Simulation summary

compound; space group; method; result
gray arsenic; -; r2SCAN+rVV10; "partial DOS of As 4s states at EF per eV and As atom 0.020; partial DOS of As 4p states at EF per eV and As atom 0.067"
YRhPtZn; F-43m; r²SCAN; "partial DOS of Y 4d states at EF per eV and Y atom 0.39; partial DOS of Rh 4d states at EF per eV and Rh atom 0.78; partial DOS of Pt 5d states at EF per eV and Pt atom 0.27; partial DOS of Zn 3d states at EF per eV and Zn atom 0.006"
tetragonal BaNi2As2; I4/mmm; r²SCAN; "partial DOS of Ba 5d states at EF per eV and Ba atom 0.53; partial DOS of Ni 3d states at EF per eV and Ni atom 0.82; partial DOS of As 4s states at EF per eV and As atom 0.030; partial DOS of As 4p states at EF per eV and As atom 0.54"
PtSi2Sr; Cmcm, orthorhombic; r²SCAN; "partial DOS of Sr 4d states at EF per eV and Sr atom 0.38; partial DOS of Pt 5d states at EF per eV and Pt atom 0.25; partial DOS of Si 3p states at EF per eV and Si atom 0.35"
MgPd2Zn2Zr2; C2/m, monoclinic; r²SCAN; "partial DOS of Zr 4d states at EF per eV and Zr atom 1.20; partial DOS of Pd 4d states at EF per eV and Pd atom 0.16; partial DOS of Zn 3d states at EF per eV and Zn atom 0.013"
B6Fe2U; Immm, orthorhombic; r²SCAN; "partial DOS of U 6d states at EF per eV and U atom 0.15; partial DOS of U 5f states at EF per eV and U atom 2.10; partial DOS of Fe 3d states at EF per eV and Fe atom 0.89; partial DOS of B 2p states at EF per eV and B atom 0.10"
BiInS2; R-3m; r2SCAN+rVV10; "partial DOS of Bi 6s states at EF per eV and Bi atom 0.014; partial DOS of Bi 6p states at EF per eV and Bi atom 0.45; partial DOS of In 5s states at EF per eV and In atom 0.010; partial DOS of In 5p states at EF per eV and In atom 0.006; partial DOS of S 3p states at EF per eV and S atom 0.017"
HRuSc; Pmma, orthorhombic; r²SCAN; "partial DOS of Sc 3d states at EF per eV and Sc atom 0.10; partial DOS of Ru 4d states at EF per eV and Ru atom 0.29; partial DOS of H 1s states at EF per eV and H atom 0.011"
Rh2CrGe; I4/mmm; r²SCAN; "partial DOS of Rh 4d states at EF per eV and Rh atom 0.35; partial DOS of Cr 3d states at EF per eV and Cr atom 0.61; partial DOS of Ge 4s states at EF per eV and Ge atom 0.004; partial DOS of Ge 4p states at EF per eV and Ge atom 0.11"
Ni9InGe2; P4/mmm; r²SCAN; "partial DOS of Ni 3d states at EF per eV and Ni atom 0.85; partial DOS of In 5s states at EF per eV and In atom 0.11; partial DOS of In 5p states at EF per eV and In atom 0.058; partial DOS of Ge 4s states at EF per eV and Ge atom 0.026; partial DOS of Ge 4p states at EF per eV and Ge atom 0.090"
Ag9In2Zn; P4/mmm, tetragonal; r²SCAN; "partial DOS of Ag 4d states at EF per eV and Ag atom 0.037; partial DOS of Zn 3d states at EF per eV and Zn atom 0.004; partial DOS of In 5s states at EF per eV and In atom 0.091; partial DOS of In 5p states at EF per eV and In atom 0.52"
NbMnPt2; P4/mmm; r²SCAN; "partial DOS of Nb 4d states at EF per eV and Nb atom 0.44; partial DOS of Mn 3d states at EF per eV and Mn atom 0.23; partial DOS of Pt 5d states at EF per eV and Pt atom 0.14"